First-principles data

CsPb(BF4)Br2 (space group #115) by r2SCAN shifted to the HSE06 gap + SOC -> long-wavelength refractive index 1.84, ε_inf 3.39, refractive index at 589 nm 1.95, long-wavelength birefringence 0.275, birefringence at 589 nm 0.391, reciprocal dispersive power 7.1
TlTaO3 (space group P-31c) by r2SCAN+rVV10 shifted to the HSE06 gap -> long-wavelength refractive index 2.19, ε_inf 4.79, refractive index at 589 nm 2.28, long-wavelength birefringence 0.051, birefringence at 589 nm 0.056, reciprocal dispersive power 19
C13H10FNO4S (space group Pc) by r2SCAN+rVV10 shifted to the HSE06 gap -> long-wavelength refractive index 1.81, ε_inf 3.27, refractive index at 589 nm 1.87, long-wavelength birefringence 0.329, birefringence at 589 nm 0.393, reciprocal dispersive power 17
C16H11F3N2O3 (space group P-1) by r2SCAN+rVV10 shifted to the HSE06 gap -> long-wavelength refractive index 1.81, ε_inf 3.29, refractive index at 589 nm 1.90, long-wavelength birefringence 0.352, birefringence at 589 nm 0.466, reciprocal dispersive power 9.6
SrZnSbBr (space group #166) by r2SCAN+rVV10 shifted to the HSE06 gap -> long-wavelength refractive index 2.78, ε_inf 7.72, refractive index at 589 nm 3.03, long-wavelength birefringence 0.284, birefringence at 589 nm 0.255, direct absorption edge (α = 1 μm⁻¹) 1.48 eV
chalcopyrite lithium selenoindate (space group #122) by r2SCAN+rVV10 shifted to the HSE06 gap -> long-wavelength refractive index 2.33, ε_inf 5.45, refractive index at 589 nm 2.50, long-wavelength birefringence 0.002, birefringence at 589 nm 0.009, direct absorption edge (α = 1 μm⁻¹) 2.67 eV [observed: LiInSe2 (Pna21): refractive index 2.5228 (single crystal, at 500 nm, least principal value, as-grown crystal, n_X)]
K3Sc2US6 (potassium scandium uranium sulfide) (space group #12) by r2SCAN shifted to the HSE06 gap -> long-wavelength refractive index 2.59, ε_inf 6.70, refractive index at 589 nm 1.99, long-wavelength birefringence 0.615, birefringence at 589 nm 0.407, direct absorption edge (α = 1 μm⁻¹) 1.03 eV
C24H30Fe4O14 (space group #2) by r2SCAN+rVV10 shifted to the HSE06 gap -> long-wavelength refractive index 1.84, ε_inf 3.38, refractive index at 589 nm 1.55, long-wavelength birefringence 0.359, birefringence at 589 nm 0.596, direct absorption edge (α = 1 μm⁻¹) 1.62 eV
Bi(IO3)3 (space group #14) by r2SCAN shifted to the HSE06 gap -> long-wavelength refractive index 2.11, ε_inf 4.46, refractive index at 589 nm 2.18, long-wavelength birefringence 0.107, birefringence at 589 nm 0.118, reciprocal dispersive power 23
K3InW2O9 (potassium indium tungsten oxide) (space group #164) by r2SCAN shifted to the HSE06 gap -> long-wavelength refractive index 2.13, ε_inf 4.53, refractive index at 589 nm 2.21, long-wavelength birefringence 0.027, birefringence at 589 nm 0.032, reciprocal dispersive power 20
C12H10CdN6O3 (space group #2) by r2SCAN+rVV10 shifted to the HSE06 gap -> long-wavelength refractive index 1.81, ε_inf 3.28, refractive index at 589 nm 1.87, long-wavelength birefringence 0.297, birefringence at 589 nm 0.358, reciprocal dispersive power 19
K2PuI4Cl2 (space group C2/m) by r2SCAN+rVV10 shifted to the HSE06 gap -> long-wavelength refractive index 2.03, ε_inf 4.14, refractive index at 589 nm 2.27, long-wavelength birefringence 0.197, birefringence at 589 nm 0.479, direct absorption edge (α = 1 μm⁻¹) 1.70 eV
LiMg2AtO6 (space group #146) by r2SCAN shifted to the HSE06 gap -> long-wavelength refractive index 1.96, ε_inf 3.85, refractive index at 589 nm 2.05, long-wavelength birefringence 0.011, birefringence at 589 nm 0.006, reciprocal dispersive power 13
RbPtO2 (space group Cmcm) by r2SCAN shifted to the HSE06 gap -> long-wavelength refractive index 2.57, ε_inf 6.61, long-wavelength birefringence 1.969, birefringence at 589 nm 0.653, direct absorption edge (α = 1 μm⁻¹) 1.67 eV, calculated absorption onset relative to the band gap 0.01 eV
KAgZrSeS2 (space group #11) by r2SCAN shifted to the HSE06 gap -> long-wavelength refractive index 2.57, ε_inf 6.62, refractive index at 589 nm 2.94, long-wavelength birefringence 0.311, birefringence at 589 nm 0.509, direct absorption edge (α = 1 μm⁻¹) 2.03 eV
Sr2CaS3 (strontium calcium sulfide) (space group #71) by r2SCAN+rVV10 shifted to the HSE06 gap -> long-wavelength refractive index 2.09, ε_inf 4.39, refractive index at 589 nm 2.17, long-wavelength birefringence 0.002, birefringence at 589 nm 0.002, reciprocal dispersive power 19